DFT results

Formula, Functional, Height of Rh above the clean surface's top atoms [Å], Displacement of Rh from the lattice site [Å], Distance from Rh to the nearest Si [Å], Distance from Rh to the nearest Nb [Å], Bader charge of Rh [e], Largest displacement of a host atom [Å]
substitutional Rh on one Si site 1.9 Å below the Si-terminated NbSi2(10-12) surface, rev-vdW-DF2, -1.85, 0.09, 2.48, 2.64, -0.93, 0.14